{"formula": "Mg₂SiO₄", "sg": "P3̄m1", "xc": "r2SCAN+D3(BJ)-ATM", "lowest q = 0 optical phonon frequency ν_opt (minus sign if imaginary) [cm^-1]": 153.4, "direction-averaged optical dielectric constant": 2.712, "n∞ (orientational average)": 1.647, "optical birefringence (extraordinary minus ordinary)": 0.025, "experimental value": "Mg2SiO4 (forsterite): refractive index = 1.67 (at 589 nm, single value for birefringent crystal); Mg2SiO4 (forsterite, Pnma): size of the birefringence = 0.035 (at 589 nm, gamma minus alpha)"}